Computed values

ordered Cs0.5Na0.5C (No. 59) by r²SCAN -> maximum zone-centre vibrational frequency of the computational cell 1883 cm^-1
Cd5ZnO6 (cadmium zinc oxide) (No. 115) by PBEsol0 -> maximum zone-centre vibrational frequency of the computational cell 610.8 cm^-1
AuAgIn3Sn (Pmm2) by PET-MAD-S 1.6 (machine-learned potential) -> maximum zone-centre vibrational frequency of the computational cell 145.3 cm^-1, AuAgIn4–AuAgSn4 mixing energy (P4/mmm endmembers as reference) -9.704 meV per atom
Hf-Ti-Ru-Al compound HfTi2Ru3Al6 (No. 44) by r²SCAN -> maximum zone-centre vibrational frequency of the computational cell 401.8 cm^-1, TiRuAl2–HfRuAl2 mixing energy (F-43m endmembers as reference) 1.121 meV per atom
CaCrOSe (No. 31), cell parameters taken from CaCrOS by SevenNet-l3i5 (machine-learned potential) (remark: doubtful: it relaxed to a cell whose proportions differ from the given one's by over 8%) -> maximum zone-centre vibrational frequency of the computational cell 420.7 cm^-1
ordered RbKSe0.5S0.5 (No. 31) by HSE06 -> maximum zone-centre vibrational frequency of the computational cell 185.4 cm^-1, RbKS–RbKSe mixing energy (Pnma endmembers as reference) 3.151 meV per atom
BaSrRuCdO6 (No. 8) by SevenNet-l3i5 (machine-learned potential) -> maximum zone-centre vibrational frequency of the computational cell 671.5 cm^-1, Sr2RuCdO6–Ba2RuCdO6 mixing energy (C2/m endmembers as reference) 5.852 meV per atom
TaMnCrS6 (tantalum manganese chromium sulfide) (No. 8) by r²SCAN+rVV10 -> maximum zone-centre vibrational frequency of the computational cell 399.9 cm^-1, largest single-site spin moment (m_max) 3.159 Bohr magnetons
beta-cristobalite SiO2 (No. 122) by GGA-PBEsol -> maximum zone-centre vibrational frequency of the computational cell 1110 cm^-1
Ta2O5 (tantalum oxide) (No. 59), +4.5% equibiaxial strain in (001) by r²SCAN+D3(BJ) -> maximum zone-centre vibrational frequency of the computational cell 841.9 cm^-1, energy relative to the unstrained structure 87.75 meV per atom, ⟨σ∥⟩ (tension positive) 20.89 GPa
Hf3PbO8 (hafnium lead oxide) (No. 71) by GGA-PBEsol -> maximum zone-centre vibrational frequency of the computational cell 754.1 cm^-1
Al3BAs4 (No. 38) by r²SCAN -> maximum zone-centre vibrational frequency of the computational cell 537.1 cm^-1
ordered Hf0.75Zr0.25O2 (No. 1) by r²SCAN -> maximum zone-centre vibrational frequency of the computational cell 764.8 cm^-1, HfO2–ZrO2 mixing energy (P21/c endmembers as reference) 0.425 meV per atom
eta-Mn3N2, +3% equibiaxial strain in (001), other strain components zero by PET-OMat-S (machine-learned potential) -> maximum zone-centre vibrational frequency of the computational cell 518.2 cm^-1, energy relative to the unstrained structure 18.78 meV per atom, ⟨σ∥⟩ (tension positive) 9.549 GPa
ordered Zn0.25Cd0.25Hg0.5Se0.25Te0.75 (No. 25) by GGA-PBEsol -> maximum zone-centre vibrational frequency of the computational cell 179.5 cm^-1, Cd2Hg2SeTe3–Zn2Hg2SeTe3 mixing energy (Pmm2 endmembers as reference) 6.487 meV per atom, VRH shear modulus G 15.78 GPa, Hill-averaged Young's modulus 42.39 GPa, Voigt-Reuss-Hill Poisson ratio ν_VRH 0.343, longitudinal wave speed cL in a polycrystal 3.086 km s⁻¹
ordered Sr0.5Ca0.5SnTeS (No. 10) by GGA-PBEsol -> maximum zone-centre vibrational frequency of the computational cell 226.9 cm^-1, harmonic average of the effective mass of holes over crystal directions 0.274 mₑ
ZrSeS (No. 8) by SevenNet-0+D3(BJ) (machine-learned potential) -> maximum zone-centre vibrational frequency of the computational cell 312.4 cm^-1, ZrS2–ZrSe2 mixing energy (P63mc endmembers as reference) 7.735 meV per atom
ordered GaSb0.5As0.5 (No. 8) by GGA-PBEsol -> maximum zone-centre vibrational frequency of the computational cell 247.1 cm^-1, GaAs–GaSb mixing energy (P63mc endmembers as reference) 30.20 meV per atom
ZnCdGa4O8 (C2/m) by r²SCAN -> maximum zone-centre vibrational frequency of the computational cell 701.0 cm^-1, ZnGa2O4–CdGa2O4 mixing energy (Imma endmembers as reference) 12.34 meV per atom
Ruddlesden-Popper Sr2TiO4 (I4/mmm) by LDA+U -> maximum zone-centre vibrational frequency of the computational cell 847.0 cm^-1
RbSnInBr5Cl (P1) by GGA-PBEsol -> maximum zone-centre vibrational frequency of the computational cell 225.2 cm^-1
Zr2Ta2AgAu (P4mm) by PET-OMAD-S (machine-learned potential) -> maximum zone-centre vibrational frequency of the computational cell 196.5 cm^-1, ZrTaAg–ZrTaAu mixing energy (P4/nmm endmembers as reference) -3.604 meV per atom
ordered KI1.5Br0.5 (No. 12) by r²SCAN -> maximum zone-centre vibrational frequency of the computational cell 164.2 cm^-1
Mg4MoTeO10 (No. 38) by MACE-MPA-0 (machine-learned potential) -> maximum zone-centre vibrational frequency of the computational cell 791.6 cm^-1
GeSe (No. 11), cell parameters taken from GeS by rVV10 -> maximum zone-centre vibrational frequency of the computational cell 203.3 cm^-1
Mg2BiN3 (magnesium bismuth nitride) (No. 36) by r²SCAN -> maximum zone-centre vibrational frequency of the computational cell 629.1 cm^-1
Cs2NaP (cesium sodium phosphide) (No. 194) by vdW-DF3-opt2 (remark: doubtful) -> maximum zone-centre vibrational frequency of the computational cell 183.8 cm^-1
InSbO4 (No. 14) by GGA-PBEsol -> maximum zone-centre vibrational frequency of the computational cell 736.2 cm^-1
Ta2ZrCN2 (No. 6) by MACE-MPA-0 (machine-learned potential) -> maximum zone-centre vibrational frequency of the computational cell 544.0 cm^-1
Mo-Ru-Al compound MoRu3Al2 (No. 123) by PET-OMAD-S (machine-learned potential) -> maximum zone-centre vibrational frequency of the computational cell 365.8 cm^-1
CaCl2 (calcium chloride) (No. 166) by HSE06+D3(BJ) -> maximum zone-centre vibrational frequency of the computational cell 297.4 cm^-1
Ba2HfO4 (barium hafnium oxide) (No. 139) by r²SCAN -> maximum zone-centre vibrational frequency of the computational cell 801.4 cm^-1